First-principles data

Task: estimate the HSE06 result for tetragonal K5AuI4 (potassium gold iodide) (space group I4/mmm).
Answer: calculated minimum vertical band gap 3.616 eV and directionally averaged hole effective mass (harmonic mean) 4.569 m_e

Task: estimate the HSE06+D3 result for a two-dimensional (2D) nanosheet of monoclinic Hf2ZrTiS8 (hafnium zirconium titanium sulfide) (space group Pm) (1L).
Answer: calculated minimum vertical band gap 1.553 eV